WSSe (P3m1), neutral S vacancy (site 2 of 4), 36-atom cell, from the pure elements by PET-OMat-S+D3(BJ) (machine-learned potential) => formation enthalpy 3.8 eV
WNbS2Se2 (P3m1), neutral Li interstitial, 24-atom cell, from the pure elements by DFT (LDA) (remark: doubtful: it includes the strain energy of another functional's geometry) => formation enthalpy -2.2 eV
ordered Sr0.5Ca0.5AlO3 (P4/mmm), neutral V_O (site 1 of 2), 30-atom cell, chemical potentials of the pure elements by MACE-MPA-0 (machine-learned potential) => formation enthalpy -0.1 eV
Ga2InSb3 (P3m1), neutral V_Sb (next to 3 Ga and 1 In), 24-atom cell, chemical potentials of the pure elements by PET-OMAD-S+D3(BJ) (machine-learned potential) => formation enthalpy 2.3 eV
ThAl4C4 (I4/m), neutral C vacancy, 27-atom cell, from the pure elements by r2SCAN+SOC (remark: doubtful: it includes the strain energy of another functional's geometry) => formation enthalpy 1.8 eV
ordered Sn0.5Ge0.5Si2N4 (Pm), neutral V_Si (site 1 of 4), 28-atom cell, chemical potentials of the pure elements by PBE+D3(BJ) (remark: doubtful: it includes the strain energy of another functional's geometry) => formation enthalpy 10.4 eV
ordered Hf0.75Zr0.25O2 (I-42m), neutral V_Hf (site 1 of 2), 24-atom cell, chemical potentials of the pure elements by DFT-PBEsol => formation enthalpy 17.0 eV
CoNiCu2Al6 (P3m1), neutral Al vacancy (next to 6 Al, 3 Co and 3 Cu), 30-atom cell, from the pure elements by DFT-PBEsol => formation enthalpy 2.9 eV
MoWNbSi6 (Fmm2), neutral V_Si (next to 3 Mo, 1 Nb, 5 Si and 1 W), 27-atom cell, chemical potentials of the pure elements by PET-OMat-S (machine-learned potential) => formation enthalpy 2.6 eV
δ′-niobium mononitride (P63/mmc), neutral N_i, 36-atom simulation cell, N-rich chemical potentials by SevenNet-l3i5 (machine-learned potential) => formation enthalpy 2.9 eV
NbZrC2 (R-3m), neutral V_Nb, 28-atom cell, chemical potentials of the pure elements by PW91 (remark: doubtful: it includes the strain energy of another functional's geometry) => formation enthalpy 6.4 eV
SnGe2SeTe2 (P3m1), neutral V_Sn, 24-atom cell, chemical potentials of the pure elements by DFT (LDA) (remark: doubtful) => formation enthalpy 0.9 eV
SnSSe (R3m), neutral V_Sn (site 2 of 2), 24-atom cell, chemical potentials of the pure elements by DFT (LDA) => formation enthalpy 5.0 eV
ordered W0.25Mo0.75N (P-6m2), neutral V_N (next to 6 Mo), 32-atom cell, chemical potentials of the pure elements by DFT (LDA) => formation enthalpy 2.2 eV
Pd3P2S8 (P-3m1), neutral S-on-Pd antisite, 26-atom cell, from the pure elements by DFT-PBE (remark: doubtful: it includes the strain energy of another functional's geometry) => formation enthalpy 2.0 eV
YSc3In2N6 (Pmm2), neutral Sc vacancy (site 3 of 3), 24-atom cell, from the pure elements by SevenNet-l3i5+D3(BJ) (machine-learned potential) => formation enthalpy 7.5 eV
Hf3Al4C6 (R-3m), neutral O_i, 52-atom cell, chemical potentials of the pure elements by DFT-PBEsol => formation enthalpy -0.7 eV
Al2Rh (P4/mmm), neutral V_Rh, 24-atom simulation cell, Al-rich chemical potentials by DFT (LDA) (remark: doubtful: it includes the strain energy of another functional's geometry) => formation enthalpy 0.9 eV
titanium(IV) sulfide (TiS2) (I41/amd), neutral S_i, 24-atom simulation cell, S-rich chemical potentials by DFT (LDA) (remark: doubtful: it includes the strain energy of another functional's geometry) => formation enthalpy 0.7 eV
ordered GaAs0.75P0.25 (P-43m), neutral Ga_P, 32-atom cell, chemical potentials of the pure elements by PW91 => formation enthalpy 2.2 eV
ordered In0.5Ga0.5S0.5Se0.5 (P-6m2), neutral V_S, 32-atom cell, chemical potentials of the pure elements by rVV10 => formation enthalpy 2.2 eV
LiGaTe2 (R3m), neutral Te vacancy (next to 1 Ga and 3 Li), 28-atom cell, from the pure elements by AM05 (remark: doubtful: it includes the strain energy of another functional's geometry) => formation enthalpy 0.6 eV
ordered Na0.5Li0.5NbO3 (R3), neutral V_Li, 40-atom cell, chemical potentials of the pure elements by DFT-PBE => formation enthalpy 4.8 eV
ordered Ge1.5Si1.5N4 (R-3m), neutral V_N (next to 2 Ge and 2 Si), 28-atom cell, chemical potentials of the pure elements by MACE-MPA-0 (machine-learned potential) => formation enthalpy 3.0 eV
Pt5Rh3 (I4/mmm), neutral O interstitial, 32-atom cell, Pt-rich by DFT-PBEsol => formation enthalpy 1.4 eV
KSbP2S7 (C2), neutral S vacancy (site 1 of 4), 33-atom cell, from the pure elements by AM05 (remark: doubtful: it includes the strain energy of another functional's geometry) => formation enthalpy 0.6 eV
SnSi7 (P-43m), neutral Sn vacancy, 32-atom cell, Sn-rich by DFT-PBE => formation enthalpy 3.2 eV
ordered In0.6Al0.4P0.4As0.6 (Cm), neutral In_P (next to 1 Al and 3 In), 30-atom cell, chemical potentials of the pure elements by MACE-MPA-0 (machine-learned potential) => formation enthalpy 2.2 eV
Sn6GeSi5 (P1), neutral V_Si (site 1 of 5), 24-atom cell, chemical potentials of the pure elements by DFT-PBE (remark: doubtful: it includes the strain energy of another functional's geometry) => formation enthalpy 0.5 eV
ordered Sn0.5Si0.375Ge0.125O2 (Imm2), neutral V_O (site 5 of 8), 24-atom cell, chemical potentials of the pure elements by WC (remark: doubtful: it includes the strain energy of another functional's geometry) => formation enthalpy 3.8 eV
WTe2, neutral W vacancy in a sheet, 36-atom cell, W-rich by DFT-PBE => formation enthalpy 2.1 eV
tantalum mononitride (TaN) (P63/mmc), neutral V_Ta, 36-atom simulation cell, N-rich chemical potentials by SevenNet-0 (machine-learned potential) => formation enthalpy -2.7 eV